Simulation summary

* Mg3Y4Ga (P4/mmm), +1.5% biaxial strain in the (001) plane: GGA-PBEsol density of states N(E) averaged over approximately EF ± 0.2 eV 1.022 states/eV per atom, strain energy per atom 1.548 meV atom⁻¹, mean in-plane stress (negative in compression) 0.686 GPa